Computed values

According to PBEsol, Sr2FeVO6 in P4/mmm (at 16 GPa) has a unit-cell parameter a of 3.727 Å, a unit cell dimension c of 7.358 Å, a mass density of 6.141 g cm⁻³, an average nearest-neighbor distance of 1.991 Å, a shortest V–neighbor distance in the first coordination shell of 1.817 Å and a distance from vanadium to the furthest atom in its first coordination sphere of 1.864 Å. According to PET-OMAD-S (machine-learned potential), BeCd3S2Se2 in P3m1 (under biaxial strain of +1% in the (11-20) plane, other dimensions fixed) has an E_strain of 2.027 meV/atom and a direction-averaged in-plane stress σip (positive for tension) of 1.359 GPa.